{"compound": "wurtzite AlN", "space_group": "P63mc", "system": "Li on Al's site next to Mg on Al's site, in its lowest form at each charge", "method": "hybrid DFT (HSE06)", "remark": "the spin is unsure; its two charges lie on unlike sites or axes; not checked against measurements", "(0/-1) charge transition level above the VBM at -1.5% hydrostatic volume change [eV]": 0.914, "(0/-1) charge transition level above the VBM at +1.5% hydrostatic volume change [eV]": 0.919, "ε(0/-1) − E_VBM at -2% biaxial (001) strain [eV]": 1.105, "ε(0/-1) − E_VBM at +2% biaxial (001) strain [eV]": 0.743, "(0/-1) charge transition level above the VBM at -1% strain under uniaxial stress along [100], most favorable defect orientation [eV]": 0.942, "(0/-1) charge transition level above the VBM at +1% strain under uniaxial stress along [100], most favorable defect orientation [eV]": 0.863}
{"compound": "m-hafnia", "system": "substitutional Lu impurity at the Hf site next to a substitutional Nb impurity at the Hf site, ground-state configuration in each charge state", "method": "hybrid DFT (HSE06)", "remark": "the supercell may bias an open shell's anisotropy; its two charges lie on unlike sites or axes; not checked against measurements", "(0/-1) charge transition level above the VBM at -1.5% hydrostatic volume change [eV]": 4.072, "(0/-1) charge transition level above the VBM at +1.5% hydrostatic volume change [eV]": 3.978, "ε(0/-1) − E_VBM at -2% biaxial (001) strain [eV]": 4.198, "ε(0/-1) − E_VBM at +2% biaxial (001) strain [eV]": 3.884, "(0/-1) charge transition level above the VBM at -1% strain under uniaxial stress along [100] [eV]": 4.071, "(0/-1) charge transition level above the VBM at +1% strain under uniaxial stress along [100] [eV]": 3.959}
{"compound": "zircon-type hafnium orthosilicate", "system": "substitutional Al impurity at the Si site next to a substitutional Al impurity at the Si site, ground-state configuration in each charge state", "method": "hybrid DFT (HSE06)", "remark": "the pair may not be bound; not checked against measurements", "(0/-2) charge transition level above the VBM at -1.5% hydrostatic volume change [eV]": 1.231, "(0/-2) charge transition level above the VBM at +1.5% hydrostatic volume change [eV]": 1.177, "ε(0/-2) − E_VBM at -2% biaxial (001) strain [eV]": 1.271, "ε(0/-2) − E_VBM at +2% biaxial (001) strain [eV]": 1.148, "(0/-2) charge transition level above the VBM at -1% strain under uniaxial stress along [100], most favorable defect orientation [eV]": 1.227, "(0/-2) charge transition level above the VBM at +1% strain under uniaxial stress along [100], most favorable defect orientation [eV]": 1.201}
{"compound": "gallium(III) phosphide (GaP)", "system": "substitutional N impurity at the P site next to a vacancy on the Ga sublattice, ground-state configuration in each charge state", "method": "hybrid DFT (HSE06)", "remark": "not checked against measurements", "(-1/-2) charge transition level above the VBM at -1.5% hydrostatic volume change [eV]": 0.761, "(-1/-2) charge transition level above the VBM at +1.5% hydrostatic volume change [eV]": 0.777, "ε(-1/-2) − E_VBM at +2% (001) biaxial strain, lowest-energy orientation [eV]": 0.636, "(-1/-2) charge transition level above the VBM at -1% strain under uniaxial stress along [110], most favorable defect orientation [eV]": 0.701, "(-1/-2) charge transition level above the VBM at +1% strain under uniaxial stress along [110], most favorable defect orientation [eV]": 0.748}
{"compound": "4H-SiC", "space_group": "P63mc", "system": "Si on C's site next to interstitial O, in its lowest form at each charge", "method": "hybrid DFT (HSE06)", "remark": "its two charges lie on unlike sites or axes; not checked against measurements", "(0/-2) charge transition level above the VBM at -1.5% hydrostatic volume change [eV]": 2.813, "(0/-2) charge transition level above the VBM at +1.5% hydrostatic volume change [eV]": 2.775, "ε(0/-2) − E_VBM at -2% biaxial (001) strain [eV]": 2.643, "(0/-2) charge transition level above the VBM at -1% strain under uniaxial stress along [100], most favorable defect orientation [eV]": 2.752, "(0/-2) charge transition level above the VBM at +1% strain under uniaxial stress along [100], most favorable defect orientation [eV]": 2.799}
{"compound": "zinc(II) oxide (ZnO)", "system": "substitutional In impurity at the Zn site next to a vacancy on the Zn sublattice, ground-state configuration in each charge state", "method": "hybrid DFT (HSE06)", "remark": "not checked against measurements", "(0/-1) charge transition level above the VBM at -1.5% hydrostatic volume change [eV]": 0.824, "(0/-1) charge transition level above the VBM at +1.5% hydrostatic volume change [eV]": 0.882, "ε(0/-1) − E_VBM at -2% biaxial (001) strain [eV]": 0.847, "ε(0/-1) − E_VBM at +2% biaxial (001) strain [eV]": 0.866, "(0/-1) charge transition level above the VBM at -1% strain under uniaxial stress along [100], most favorable defect orientation [eV]": 0.841, "(0/-1) charge transition level above the VBM at +1% strain under uniaxial stress along [100], most favorable defect orientation [eV]": 0.843}
{"compound": "alpha-quartz silicon dioxide", "space_group": "P3₂21", "system": "substitutional Ga impurity at the Si site next to a substitutional S impurity at the O site, ground-state configuration in each charge state", "method": "hybrid DFT (HSE06)", "remark": "the supercell may bias an open shell's anisotropy; depends on the cell's size; not checked against measurements", "(+1/0) charge transition level above the VBM at -1.5% hydrostatic volume change [eV]": 2.036, "(+1/0) charge transition level above the VBM at +1.5% hydrostatic volume change [eV]": 1.787, "ε(+1/0) − E_VBM at -2% biaxial (001) strain [eV]": 2.103, "ε(+1/0) − E_VBM at +2% biaxial (001) strain [eV]": 1.629, "(+1/0) charge transition level above the VBM at -1% strain under uniaxial stress along [100], most favorable defect orientation [eV]": 1.972, "(+1/0) charge transition level above the VBM at +1% strain under uniaxial stress along [100], most favorable defect orientation [eV]": 1.877}
{"compound": "gallium(III) nitride (GaN)", "system": "substitutional Li impurity at the Ga site next to a substitutional Sn impurity at the Ga site, ground-state configuration in each charge state", "method": "hybrid DFT (HSE06)", "remark": "the spin is unsure; not checked against measurements", "(+1/0) charge transition level above the VBM at -1.5% hydrostatic volume change [eV]": 0.278, "(+1/0) charge transition level above the VBM at +1.5% hydrostatic volume change [eV]": 0.329, "ε(+1/0) − E_VBM at -2% biaxial (001) strain [eV]": 0.219, "ε(+1/0) − E_VBM at +2% biaxial (001) strain [eV]": 0.265, "(+1/0) charge transition level above the VBM at -1% strain under uniaxial stress along [100], most favorable defect orientation [eV]": 0.248, "(+1/0) charge transition level above the VBM at +1% strain under uniaxial stress along [100], most favorable defect orientation [eV]": 0.273}
{"compound": "magnesia (MgO)", "system": "substitutional Ga impurity at the Mg site next to a substitutional Ga impurity at the Mg site, ground-state configuration in each charge state", "method": "hybrid DFT (HSE06)", "remark": "the pair may not be bound; not checked against measurements", "(0/-2) charge transition level above the VBM at -1.5% hydrostatic volume change [eV]": 6.086, "(0/-2) charge transition level above the VBM at +1.5% hydrostatic volume change [eV]": 5.819, "ε(0/-2) − E_VBM at -2% (001) biaxial strain, lowest-energy orientation [eV]": 6.122, "ε(0/-2) − E_VBM at +2% (001) biaxial strain, lowest-energy orientation [eV]": 5.679, "(0/-2) charge transition level above the VBM at -1% strain under uniaxial stress along [110], most favorable defect orientation [eV]": 5.966, "(0/-2) charge transition level above the VBM at +1% strain under uniaxial stress along [110], most favorable defect orientation [eV]": 5.832}
{"compound": "silicon (Si)", "system": "Se on a lattice site next to Sn on a lattice site, ground-state configuration in each charge state", "method": "hybrid DFT (HSE06)", "(+1/0) charge transition level above the VBM at -1.5% hydrostatic volume change [eV]": 0.917, "(+1/0) charge transition level above the VBM at +1.5% hydrostatic volume change [eV]": 0.945, "ε(+1/0) − E_VBM at -2% (001) biaxial strain, lowest-energy orientation [eV]": 0.783, "ε(+1/0) − E_VBM at +2% (001) biaxial strain, lowest-energy orientation [eV]": 0.752, "(+1/0) charge transition level above the VBM at -1% strain under uniaxial stress along [110], most favorable defect orientation [eV]": 0.843, "(+1/0) charge transition level above the VBM at +1% strain under uniaxial stress along [110], most favorable defect orientation [eV]": 0.884}
{"compound": "zinc telluride (ZnTe)", "system": "substitutional P impurity at the Te site next to a H interstitial defect, ground-state configuration in each charge state", "method": "hybrid DFT (HSE06)", "remark": "the pair may not be bound; not checked against measurements", "(0/-2) charge transition level above the VBM at -1.5% hydrostatic volume change [eV]": 1.942, "(0/-2) charge transition level above the VBM at +1.5% hydrostatic volume change [eV]": 1.984, "ε(0/-2) − E_VBM at -2% (001) biaxial strain, lowest-energy orientation [eV]": 1.869, "ε(0/-2) − E_VBM at +2% (001) biaxial strain, lowest-energy orientation [eV]": 1.879, "(0/-2) charge transition level above the VBM at -1% strain under uniaxial stress along [110], most favorable defect orientation [eV]": 1.908, "(0/-2) charge transition level above the VBM at +1% strain under uniaxial stress along [110], most favorable defect orientation [eV]": 1.945}
{"compound": "β-silicon nitride", "system": "substitutional Al impurity at the Si site next to a substitutional Al impurity at the Si site, ground-state configuration in each charge state", "method": "hybrid DFT (HSE06)", "remark": "the supercell may bias an open shell's anisotropy; not checked against measurements", "(0/-1) charge transition level above the VBM at -1.5% hydrostatic volume change [eV]": 0.617, "(0/-1) charge transition level above the VBM at +1.5% hydrostatic volume change [eV]": 0.480, "ε(0/-1) − E_VBM at -2% biaxial (001) strain [eV]": 0.478, "ε(0/-1) − E_VBM at +2% biaxial (001) strain [eV]": 0.682, "(0/-1) charge transition level above the VBM at -1% strain under uniaxial stress along [100], most favorable defect orientation [eV]": 0.535, "(0/-1) charge transition level above the VBM at +1% strain under uniaxial stress along [100], most favorable defect orientation [eV]": 0.560}
{"compound": "gallium(III) arsenide (GaAs)", "system": "antisite As on the Ga sublattice next to a substitutional C impurity at the As site, ground-state configuration in each charge state", "method": "hybrid DFT (HSE06)", "(0/-1) charge transition level above the VBM at -1.5% hydrostatic volume change [eV]": 1.039, "(0/-1) charge transition level above the VBM at +1.5% hydrostatic volume change [eV]": 0.978, "ε(0/-1) − E_VBM at -2% (001) biaxial strain, lowest-energy orientation [eV]": 0.949, "ε(0/-1) − E_VBM at +2% (001) biaxial strain, lowest-energy orientation [eV]": 0.795, "(0/-1) charge transition level above the VBM at -1% strain under uniaxial stress along [110], most favorable defect orientation [eV]": 0.952, "(0/-1) charge transition level above the VBM at +1% strain under uniaxial stress along [110], most favorable defect orientation [eV]": 0.934}
{"compound": "α-aluminum oxide", "system": "substitutional C impurity at the O site next to a substitutional Ga impurity at the Al site, ground-state configuration in each charge state", "method": "hybrid DFT (HSE06)", "remark": "the supercell may bias an open shell's anisotropy; not checked against measurements", "(-1/-2) charge transition level above the VBM at -1.5% hydrostatic volume change [eV]": 5.371, "(-1/-2) charge transition level above the VBM at +1.5% hydrostatic volume change [eV]": 5.123, "ε(-1/-2) − E_VBM at -2% biaxial (001) strain [eV]": 5.413, "ε(-1/-2) − E_VBM at +2% biaxial (001) strain [eV]": 4.868, "(-1/-2) charge transition level above the VBM at -1% strain under uniaxial stress along [100], most favorable defect orientation [eV]": 5.277, "(-1/-2) charge transition level above the VBM at +1% strain under uniaxial stress along [100], most favorable defect orientation [eV]": 5.182}
{"compound": "beta-Ga2O3", "space_group": "C2/m", "system": "Be on Ga's site next to Fe on Ga's site, in its lowest form at each charge", "method": "hybrid DFT (HSE06)", "remark": "the supercell may bias an open shell's anisotropy; not checked against measurements", "(0/-1) charge transition level above the VBM at -1.5% hydrostatic volume change [eV]": 1.318, "(0/-1) charge transition level above the VBM at +1.5% hydrostatic volume change [eV]": 1.293, "ε(0/-1) − E_VBM at -2% biaxial (001) strain [eV]": 1.528, "ε(0/-1) − E_VBM at +2% biaxial (001) strain [eV]": 0.989, "(0/-1) charge transition level above the VBM at -1% strain under uniaxial stress along [100] [eV]": 1.331, "(0/-1) charge transition level above the VBM at +1% strain under uniaxial stress along [100] [eV]": 1.280}
{"compound": "disilicon dinitride oxide (Si₂N₂O)", "space_group": "Cmc2₁", "system": "substitutional C impurity at the N site next to antisite N on the O sublattice, ground-state configuration in each charge state", "method": "hybrid DFT (HSE06)", "remark": "the supercell may bias an open shell's anisotropy; not checked against measurements", "(+1/0) charge transition level above the VBM at -1.5% hydrostatic volume change [eV]": 0.876, "(+1/0) charge transition level above the VBM at +1.5% hydrostatic volume change [eV]": 0.800, "ε(+1/0) − E_VBM at -2% biaxial (001) strain [eV]": 0.966, "ε(+1/0) − E_VBM at +2% biaxial (001) strain [eV]": 0.793, "(+1/0) charge transition level above the VBM at -1% strain under uniaxial stress along [100] [eV]": 0.854, "(+1/0) charge transition level above the VBM at +1% strain under uniaxial stress along [100] [eV]": 0.813}
{"compound": "C-type yttria", "system": "substitutional Si impurity at the Y site next to a substitutional Zr impurity at the Y site, ground-state configuration in each charge state", "method": "hybrid DFT (HSE06)", "remark": "the supercell may bias an open shell's anisotropy; its two charges lie on unlike sites or axes; not checked against measurements", "(0/-1) charge transition level above the VBM at -1.5% hydrostatic volume change [eV]": 5.240, "(0/-1) charge transition level above the VBM at +1.5% hydrostatic volume change [eV]": 4.995, "ε(0/-1) − E_VBM at -2% (001) biaxial strain, lowest-energy orientation [eV]": 5.184, "ε(0/-1) − E_VBM at +2% (001) biaxial strain, lowest-energy orientation [eV]": 4.874, "(0/-1) charge transition level above the VBM at -1% strain under uniaxial stress along [110], most favorable defect orientation [eV]": 5.143, "(0/-1) charge transition level above the VBM at +1% strain under uniaxial stress along [110], most favorable defect orientation [eV]": 5.111}
{"compound": "C", "space_group": "Fd-3m", "system": "Be on C's site next to Si on C's site, in its lowest form at each charge", "method": "hybrid DFT (HSE06)", "remark": "the pair may not be bound", "(-1/-2) charge transition level above the VBM at -1.5% hydrostatic volume change [eV]": 4.521, "(-1/-2) charge transition level above the VBM at +1.5% hydrostatic volume change [eV]": 4.409, "ε(-1/-2) − E_VBM at -2% (001) biaxial strain, lowest-energy orientation [eV]": 4.474, "ε(-1/-2) − E_VBM at +2% (001) biaxial strain, lowest-energy orientation [eV]": 4.100, "(-1/-2) charge transition level above the VBM at -1% strain under uniaxial stress along [110], most favorable defect orientation [eV]": 4.511, "(-1/-2) charge transition level above the VBM at +1% strain under uniaxial stress along [110], most favorable defect orientation [eV]": 4.428}
{"compound": "alpha-calcium fluoride", "system": "substitutional O impurity at the F site next to a substitutional Y impurity at the Ca site, ground-state configuration in each charge state", "method": "hybrid DFT (HSE06)", "remark": "the supercell may bias an open shell's anisotropy; not checked against measurements", "(+1/0) charge transition level above the VBM at -1.5% hydrostatic volume change [eV]": 3.155, "(+1/0) charge transition level above the VBM at +1.5% hydrostatic volume change [eV]": 3.186, "ε(+1/0) − E_VBM at -2% (001) biaxial strain, lowest-energy orientation [eV]": 3.120, "ε(+1/0) − E_VBM at +2% (001) biaxial strain, lowest-energy orientation [eV]": 3.161, "(+1/0) charge transition level above the VBM at -1% strain under uniaxial stress along [110], most favorable defect orientation [eV]": 3.164, "(+1/0) charge transition level above the VBM at +1% strain under uniaxial stress along [110], most favorable defect orientation [eV]": 3.173}